Computed values

According to HSE06, N-on-O substitutional defect near the amorphous HfO₂/amorphous InGaZn₄O₇ heterointerface (at a depth of 0.8 Å in amorphous InGaZn₄O₇ from interface 2, with 1 Hf, 1 In and 2 Zn nearest neighbors) (remark: one site in one model) has a spin-only total magnetic moment of the supercell, charge state -1 of 0.00 Bohr magnetons, a d(N–Zn), shortest bond of the N atom, q = -1 of 1.911 Å and a partial charge of the nitrogen atom from intrinsic atomic orbitals, charge state -1 of -1.33 e.
At the HSE06 level, P_In defect close to the pseudomorphic In₀.₅Ga₀.₅As-on-InP(001) interface (1.0 Å deep in InP from interface 1, site coordinated by 2 As and 2 P) (remark: one site in one model) shows a spin-only total magnetic moment of the supercell, charge state 0 of 0.00 Bohr magnetons, a shortest bond length of the P atom, to P, charge state 0 of 2.280 Å and a partial charge of the phosphorus atom from intrinsic atomic orbitals, charge state 0 of 0.15 e.